Simulation summary

## NiPd₃Si₈ (Pm-3m, no. 221)
DFT-r2SCAN results
remark: doubtful
energy of mixing from NiSi2 and PdSi2 in the Fm-3m structure: 10.20 meV/atom